DFT results

## tetragonal MgMnPd6 [I4mm, #107]
PBEsol results
bulk modulus: 165 GPa

## trigonal ordered Hf0.25Ti0.75ZrO [P3m1, #156]
r2SCAN results
bulk modulus: 178 GPa

## Ti2Co7 [Fmmm]
r2SCAN results
remark: doubtful
bulk modulus: 178 GPa

## tetragonal RhNi4 [I4/mmm, #139]
MACE-MPA-0 (machine-learned potential) results
bulk modulus: 220 GPa

## triclinic Li2AgMnCl6 [P1, #1]
PET-OMat-S (machine-learned potential) results
bulk modulus: 19 GPa

## BaSrPt2Al3 [Cm]
PBEsol results
bulk modulus: 71 GPa

## tetragonal TaRu3Ge2 [P4/mmm, #123]
PET-OMAD-S (machine-learned potential) results
bulk modulus: 238 GPa

## tetragonal BaTiRhP2 [I-4m2, #119]
PET-MAD-S 1.6 (machine-learned potential) results
bulk modulus: 74 GPa

## cubic Mn4Ir3PtSn4 [P-43m, #215]
PBEsol results
remark: not the ground state
bulk modulus: 130 GPa

## orthorhombic RuCo5Al6 [Cmmm, #65]
PBEsol results
bulk modulus: 198 GPa

## orthorhombic Zr4C3O [Cmmm, #65]
r2SCAN results
bulk modulus: 227 GPa

## monoclinic ordered BAl1.5In1.5Sb2As2 [C2, #5]
PET-OMat-S (machine-learned potential) results
bulk modulus: 58 GPa

## cubic Be3Mn4Si3O12S [P-43n, #218]
PBEsol results
remark: not the ground state
bulk modulus: 123 GPa
experiment: bulk modulus = 111 GPa (helvite, single crystal, single-crystal compression)

## Pd2AgCu3 [P4/mmm]
PET-OMat-S (machine-learned potential) results
bulk modulus: 135 GPa

## tetragonal Ti4CrN5 [I4/mmm, #139]
PBEsol results
remark: not the ground state
bulk modulus: 296 GPa

## orthorhombic LaPdSi2 [Cmcm, #63]
PET-OMat-S (machine-learned potential) results
bulk modulus: 100 GPa

## monoclinic ZrTaPtGe2 [Cm, #8]
r2SCAN results
bulk modulus: 177 GPa

## rhombohedral Rb5CuBiSb [R3m, #160]
r2SCAN results
bulk modulus: 15 GPa

## cubic CsBaIrH6 [F-43m, #216]
PBEsol results
bulk modulus: 31 GPa

## orthorhombic Ba5ZnIn2 [Pbam, #55]
SevenNet-0 (machine-learned potential) results
bulk modulus: 20 GPa

## cubic Ba2IrO6 [Fm-3m, #225]
PBEsol results
bulk modulus: 65 GPa

## tetragonal BeCdSn2As4 [I-4, #82]
PET-OMat-S+D3(BJ) (machine-learned potential) results
bulk modulus: 59 GPa

## Cd3AlGa2As3Se3 [Cm]
r2SCAN results
bulk modulus: 61 GPa

## V4Cr3Mo2 [Cm]
SevenNet-l3i5 (machine-learned potential) results
bulk modulus: 217 GPa